| formula | space group | case | functional | remark | relative enthalpy ΔH vs. the Pm-3m polymorph [meV/atom] |
|---|---|---|---|---|---|
| orthorhombic perovskite strontium stannate | Pnma | at 2.5 GPa | WC | doubtful: it includes the strain energy of another functional's geometry | -61.76 |